Calculated properties

low-density a-InGaZnO$_{4}$ (ρ = 5.53 g/cm³), O atom (of a hydroxyl; neighbours Zn at 1.87 Å (which has 4 O), Zn at 1.93 Å (4 O); H at 0.989 Å; 0.99 Å from the defect) at interstitial H (charge +1; as a hydroxyl; nearest metals Zn at 2.4 Å, Zn at 2.5 Å, Zn at 2.7 Å, In at 3.1 Å and Ga at 3.4 Å) by r2SCAN meta-GGA (remark: not checked against measurements; a learned potential made the glass; includes a lasting rearrangement of the glass; without the cell's charged background, about 0.2 eV higher per unit of positive charge; with the core hole its sign may differ) => initial-state O 1s core-level binding energy shift relative to the O average in the defect-free film -0.04 eV, initial-state contribution to the O 1s binding energy shift, referenced to the same atom with no defect present 0.27 eV
(110) surface of molybdenum with a 2×1 superstructure of oxygen in threefold hollows at half-monolayer coverage, C atom (bonded to 2 H and 2 C; C-C 1.52 Å; one of 3 alike) of intact adsorbed HexSH, coverage 0.89 per nm² by r2SCAN on r2SCAN+rVV10 geometries (remark: at best metastable, as a reacted form is lower) => ground-state partial charge on C from Bader analysis 0.10 e, range (max − min) of C 1s shifts over like atoms in the initial-state approximation 0.22 eV
OsHfSi (P$\bar{6}$2m), r2SCAN structure by r2SCAN + Boltzmann transport with a constant relaxation time (remark: this method missed its lab check on Hall coefficients for a constant mean free path; a component's sign depends on the scattering that is assumed; so anisotropic that a polycrystal's value can lie far from the mean) => weak-field ordinary Hall coefficient at 295 K with the magnetic field along the a axis 0.102 ×10⁻¹⁰ m³/C, normal Hall coefficient at 295 K in a weak magnetic field parallel to c (negative for n-type conduction) -13.5 ×10⁻¹⁰ m³/C, directionally averaged low-field Hall coefficient R$_{0}$ at T = 295 K -4.42 ×10⁻¹⁰ m³/C
the reaction Nb(CH3)3Cl2* + SiH3* → Nb(CH3)3Cl* + SiH3Cl* on Si-terminated NbSi2(10-12) by r2SCAN+rVV10//rev-vdW-DF2 (remark: the same calculation in rev-vdW-DF2 missed its lab check; the barrier may be too low, as DFT didn't follow the whole path) => barrier height from the separately adsorbed reactants 1.09 eV
clean Cu(111) surface, surface Cu atom (bonded to H and 9 Cu, and to Ge of the adsorbate; 0.1 Å above the adsorbate-free surface's top heavy atom) beside reacted GeH4 (split into GeH3 (on Cu) and H (on Cu)), coverage 1.14 per nm² by r2SCAN+rVV10 (remark: other products may be lower) => d(Cu–H) 1.75 Å, length of the shortest copper–copper bond 2.49 Å, maximum bond distance r$_{max}$(Cu–Cu) 2.60 Å, d(Cu–Ge_ads) 2.47 Å
Ru(cyclo-CH$_{2}$CHCHCHCHCH)(C$_{6}$H$_{6}$)* → Ru(C$_{6}$H$_{6}$)* + cyclo-CH$_{2}$CHCHCHCHCH* on Ru(10$\bar{1}$5) by RPBE//rev-vdW-DF2 (remark: this method puts whole depositions too far uphill) => surface reaction energy ΔE, each adsorbate in its own cell -0.80 eV
gas-phase reaction Al(CH3)F2 → AlF2 + CH3 by rev-vdW-DF2//PBE0-D3(BJ) (remark: not checked against measurements) => heat of reaction, ΔH, at 298 K 335.4 kJ/mol
the intermediate in the aqueous cleavage of the Ge-O bond of GeH(GeH3)2-OH (a cluster model of germanium) by H2O2 (keeping its O-O bond), 3 further explicit waters, etchant at 1 mol/L, associative path; at this point: adduct by B3LYP-D4/C-PCM => length of the Ge–O bond to the leaving group 2.003 Å
S substituting for Cu at the metastable form of the coincidence interface of Al-terminated θ-CuAl2(001) with N-terminated WC-type TaN(0001), one solute atom per 1.08 nm², matched at 3:15 surface cells, rotated by 15°, TaN strained by 0.1% and -3.7% by DFT (PBEsol) (remark: not checked against measurements; an idealized interface, with no sites tried inside the TaN; the clean interface may be only metastable; a lower structure may exist; the solute relaxes over 1 Å off that site) => min E$_{seg}$ vs. substitutional solute in bulk CuAl$_{2}$ (E$_{seg}$ < 0: segregation favored) -1.86 eV
clean (100) surface of TiN, MoF6 adsorbed on a full inhibitor layer of aniline (bound by aniline → C6H6N* + ½ H2; 4.5 per nm²), less one molecule per cell,, 1.78 nm² cell by r2SCAN+rVV10 (remark: it binds more strongly between the inhibitors; the adsorbed precursor is ionized, so this holds only at about one per cell) => minimum F(molecule)–H(inhibitor) distance 2.25 Å, h(Mo) of the precursor above the uppermost heavy atom of the unperturbed layer 0.3 Å, net Bader charge on the adsorbed molecule -0.86 e
gas-phase dissociative electron attachment e⁻ + Ti(iPr)(OMe)3 → Ti(iPr)(OMe)2 + OCH3⁻ by B2GP-PLYP-D3(BJ)//ωB97X-D3(BJ) (remark: not checked against measurements) => thermodynamic energy threshold E$_{thr}$ at 0 K 3.13 eV
OH⁻ attack on Zn(OH)(H$_{2}$O)$_{2}$–OZn(OH)(H$_{2}$O)$_{2}$ with Zn–O bond rupture in water (molecular model of indium, gallium, zinc or tin oxides such as IGZO or ITO), 3 further explicit waters, etchant at 1 mol/L, hydrolysis by ωB97M-V/SMD//B3LYP-D4 (remark: this method missed its lab check; includes the metal's uptake of water; the metal may hold too few waters; forms with a further bridge, which can be much lower, were left out) => reactant complex (RC) electronic energy relative to infinitely separated reactants -121.4 kJ/mol, electronic energy of the transition state relative to the separated reactants (Zn-O forms and Zn-O breaks) -77.6 kJ/mol, ΔE$_{elec}$ of the product complex vs. separated reactants -101.0 kJ/mol
gas-phase dissociative ionization e⁻ + InBr3(NCMe) → InBr3 + MeCN⁺ + 2 e⁻, NCMe: acetonitrile by r2SCAN-D4//ωB97X-D3(BJ) (remark: not checked against measurements) => thermodynamic energy threshold E$_{thr}$ at 0 K 12.54 eV
polar orthorhombic (Pca21) ZrO2 with Ge on 6.25% of the cation sites, clamped to the polar phase's (001) plane at 0% biaxial strain, in its own lowest orientation, one quasi-random Zr30Ge2O64 cell by HSE06 on r2SCAN+rVV10 geometries (remark: not checked against measurements) => offset of the highest occupied level from that of the polar Pca2_1 film, aligned at the anions 0.00 eV, CBO with respect to the polar Pca21 film, aligned at the anions 0.00 eV
rutile TiO$_{2}$ with 2 Ti replaced by Er and 1 oxygen vacancy in a supercell of 16 formula units, lowest arrangement found, stress-free, space group P1, the ideal rutile cell's axes a ≤ b by DFT (PBEsol) (remark: not checked against measurements; the rutile cell can't hold a distortion that may lower it; undoped rutile TiO2 comes out much too soft; includes local shifts around the defects) => average a-axis polar displacement of titanium atoms 0.053 Å, avg. Ti polar shift ∥ b 0.047 Å, average polar displacement of Ti along c 0.029 Å
gas-phase dissociative ionization e⁻ + AlH(OtBu) → AlH + OtBu⁺ (rearranged) + 2 e⁻ by r2SCAN-D4//ωB97X-D3(BJ) (remark: not checked against measurements) => thermodynamic energy threshold E$_{thr}$ at 0 K 9.59 eV
rutile (TiO$_{2}$), O vacancy (V$_{O}$), charge 0, spin 1, about C1 symmetry, nucleus: O with 3 Ti at 1.87 to 2.03 Å, 2.03 Å from the atom with the most spin, the lower in isotropic coupling's size of 2 such by r2SCAN on HSE06 geometries (remark: in a test radical the isotropic part was over 25% off the all-electron value) => isotropic ¹⁷O hyperfine constant A$_{iso}$ 1.79 MHz, axial component of the ¹⁷O hyperfine tensor, (A∥ − A$_{iso}$)/2 -0.91 MHz
HfO2 on In-terminated InAs(001), Hf atom (bonded to 6 O at 2.03 to 2.20 Å; 1.7 Å into the amorphous HfO2 from the interface) in a stack by PBEsol ΔSCF on HSE06 geometries (remark: atoms' shifts narrowly missed their lab check; one small model of the interface; the frozen core made Hf's shifts 21% too large in test molecules) => Hf 4f XPS peak shift towards higher binding energy from the average position inside the amorphous HfO$_{2}$ -0.17 eV, initial-state component of the hafnium 4f chemical shift from the mean peak position inside the amorphous HfO$_{2}$ -0.08 eV, core-hole screening contribution to the Hf 4f shift with respect to the average line in the interior of the amorphous HfO$_{2}$ -0.09 eV
fifth transition state in the aqueous cleavage of the Si-O bond of SiF3-OSi(OH)3 (a cluster model of SiO2) by NH3, 3 further explicit waters, etchant at 1 mol/L, associative path; at this point: Si-O breaks by ωB97M-V/SMD//B3LYP-D4 => Si-O Wiberg bond order (bond to the leaving group) 0.11, intrinsic atomic orbital (IAO) charge on the Si center 1.99 e, IAO-derived partial atomic charge on the O being displaced -0.90 e
bare Co(0001) surface, ordered monolayer of the sulfonic acid C4H10O3S (R-SO3H → RSO3* + ½ H2, R = butyl), 4.76 molecules per nm², 1 per cell by r2SCAN+rVV10 on rev-vdW-DF2 geometries (remark: not checked against measurements) => energy of reaction per attached molecule starting from the unfunctionalised substrate and the gas (negative if downhill) -1.72 eV, bare-substrate work function 5.11 eV
amorphous InZnO_x (In/Zn = 1/1), O atom (bonded to 3 In and 1 Zn; 2.59 Å from the defect) at an O vacancy holding two H (charge 0; as two H on metals; the missing O was bonded to 4 In; nearest metals In at 2.1 Å, In at 2.2 Å, In at 2.2 Å, In at 2.3 Å and Zn at 3.5 Å) by r2SCAN meta-GGA (remark: not checked against measurements; a learned potential made the glass; with the core hole its sign may differ) => initial-state O 1s core-level binding energy shift relative to the O average in the defect-free film 0.24 eV, initial-state contribution to the O 1s binding energy shift, referenced to the same atom with no defect present 0.00 eV
metal-ferroelectric-metal stack of (001)-oriented P4mm PbTiO$_{3}$ and Pt(001) electrodes at zero bias, 17 cation planes thick, ending in PbO, fcc Pt strained to fit the film, single domain, with Ba in place of all the outermost cations at its top interface, polarized away from the top interface, planes counted from the interface that the polarization points away from by r2SCAN+rVV10 (remark: not checked against measurements; an interface reacted) => polar cation–anion offset (out of plane, cation plane no. 13) 0.42 Å, polar cation–anion offset (out of plane, cation plane no. 14) 0.32 Å, polar cation–anion offset (out of plane, cation plane no. 15) 0.43 Å, polar cation–anion offset (out of plane, cation plane no. 16) 0.32 Å, polar cation–anion offset (out of plane, cation plane no. 17) 0.44 Å
amorphous SiO$_{2}$ with 4.1 OH/nm², reaction OH* + benzotriazole → C6H4N3* + H2O, 1.45 nm² cell by r2SCAN+rVV10 (remark: not checked against measurements; one patch of a glass that a learned potential made; the slab has a lower form) => ΔE, separated reactants → adsorbed products -0.40 eV, overall energy change of reaction from isolated reactants to isolated products 0.19 eV, product desorption energy 0.60 eV
the reaction MoF4* → MoF3* + F* on Si-terminated Mo3Si(110) by rev-vdW-DF2 (remark: this method puts whole depositions too far uphill; a bond is so stretched that an adsorbate may be little more than its pieces) => surface reaction energy ΔE, each adsorbate in its own cell -0.45 eV
monoclinic HfO$_{2}$, Hf self-interstitial (Hf$_{i}$), net spin 0 μB at charge +4 and 1 μB at charge +3 by HISS (remark: an unsure charge correction; the host also self-traps holes; such values missed their lab check) => emission FWHM at 0 K for hole capture in charge state +3 0.51 eV
bare GaAs (110) substrate, surface As atom (bonded to 3 Ga, and to Hf of the adsorbate; 0.2 Å below the adsorbate-free surface's top heavy atom; one of 2 alike) beside intact adsorbed HfCl4, coverage 0.74 per nm² by HSE06 ΔSCF on r2SCAN+rVV10 geometries (remark: its lab check passed, but had no case like this; its calibration, in a metal, may not carry over) => As 3d5/2 XPS binding energy referred to the vacuum level of the surface before adsorption and calibrated to a single measured peak 45.64 eV
(Gd, Sc)-codoped Pbcn HfO$_{2}$ with 6.25% Gd and 6.25% Sc on the cation sublattice and 3.12% compensating vacancies on the O sublattice, stress-free, one quasi-random Hf28Gd2Sc2O62 cell by HSE06 on r2SCAN+rVV10 geometries (remark: not checked against measurements; 4f levels left out) => calculated bandgap energy (counting any defect levels) 5.18 eV
clean W(110) surface, reaction Mo(CO)6 → Mo(CO)5* + CO* at a full inhibitor layer of acetylacetone (enol) (bound by Hacac → C5H7O2* + ½ H2; 2.7 per nm²), less one molecule per cell,, 1.48 nm² cell, gas at 10 Pa by transition-state theory on r2SCAN+rVV10 (remark: not checked against measurements; the product can fall back, so it assumes a further step that takes 1 s; with estimated vibrations) => log10 of the net rate per site in s⁻¹ at 150 °C, ignoring competing reactions -5.8, log10 of the net rate per site in s⁻¹ at 250 °C, ignoring competing reactions -4.7, log10 of the net rate per site in s⁻¹ at 350 °C, ignoring competing reactions -4.0
BN (F$\bar{4}$3m), ISF lying in the (111) plane, under 2% compressive biaxial strain in the plane by HSE06 on r2SCAN geometries (remark: not checked against measurements) => planar fault energy 155 mJ/m²
loss of F⁺ from gas-phase SiFCl$_{2}$I⁺ leaving neutral SiCl$_{2}$I by ωB97M-V//ωB97X-D3(BJ) (remark: not checked against measurements) => dissociation energy (T = 0 K) 14.05 eV
an extra O atom in amorphous Ru50Ta50, mean over cells, at the highest saddle of the easiest endless path by r2SCAN meta-GGA (remark: a learned potential made the glass) => distance from O to the nearest host atom 2.00 Å, coordination number of O 3.3
β-SiC, N in an interstitial position (N$_{i}$), 3C polytype, charge 0, spin 1/2, about C2v symmetry, nucleus: Si with 1 N at 1.70 Å and 3 C at 1.85 to 1.90 Å, 2.52 Å from the atom with the most spin, mean of 2 alike by r2SCAN on HSE06 geometries (remark: the isotropic part lacks core polarization) => isotropic HFCC of ²⁹Si -79.6 MHz, anisotropic ²⁹Si hyperfine constant b (A∥ = a + 2b) -4.51 MHz